Simulation summary

PrPoCl (space group P4/nmm) by r²SCAN+rVV10 → distance to the next valence band 0.00 eV
RbK4AuP2 (space group P63/mmc) by r²SCAN+rVV10 → distance to the next valence band 0.00 eV
Ca2MgS3 (space group Immm) by r2SCAN → distance to the next valence band 0.00 eV
Mg2TaN3 (space group C2/c) by r2SCAN → distance to the next valence band 0.37 eV
Ag5GeO4 (space group P21/c) by r2SCAN → distance to the next valence band 0.00 eV
Ba3Y2UO9 (space group P-3m1) by r2SCAN → distance to the next valence band 0.02 eV
C13H8F2N4S (space group C2/c) by r²SCAN+rVV10 → distance to the next valence band 0.09 eV
C16H15NO5 (space group P21) by r²SCAN+rVV10 → distance to the next valence band 0.00 eV
NaSr2AlP3 (space group C2/m) by r2SCAN → distance to the next valence band 0.17 eV
Na3Tm2ScSe6 (space group C2/m) by r2SCAN → distance to the next valence band 0.00 eV
C13H10ClNO (space group P-1) by r²SCAN+rVV10 → distance to the next valence band 0.00 eV
SrHBr3 (space group Pna21) by r²SCAN+rVV10 → distance to the next valence band 0.00 eV
La3BeScS7 (space group P63) by r2SCAN → distance to the next valence band 0.00 eV
Ca3N2 (space group Pbcn) by r2SCAN → distance to the next valence band 0.00 eV
BiCuSnSe3 (space group P21/m) by r²SCAN+rVV10 → distance to the next valence band 0.28 eV
SeS (space group Fddd) by r²SCAN+rVV10 → distance to the next valence band 0.43 eV
Na4Ag2BiP (space group Amm2) by r2SCAN → distance to the next valence band 0.10 eV
NaLiY2Cl8 (space group Cmmm) by r²SCAN+rVV10 → distance to the next valence band 0.17 eV
C4H5BrN2S (space group Pca21) by r²SCAN+rVV10 → distance to the next valence band 0.00 eV
TlAg(CO3)2 (space group R-3) by r2SCAN → distance to the next valence band 0.00 eV
C8H8Cl4N4Zn (space group Cmcm) by r²SCAN+rVV10 → distance to the next valence band 0.00 eV
CsLi2(NH2)3 (space group Cmcm) by r²SCAN+rVV10 → distance to the next valence band 0.28 eV
K4RaH6 (space group Cmcm) by r2SCAN → distance to the next valence band 0.00 eV
BaSrCd2O2S2 (space group P3m1) by r2SCAN → distance to the next valence band 0.00 eV